Calculated properties

NiPdSe2 (space group Pnnm, no. 58) by SevenNet-l3i5 (machine-learned potential) → enthalpy of mixing ΔH_mix from the P63/mmc end members PdSe and NiSe 6.150 meV atom⁻¹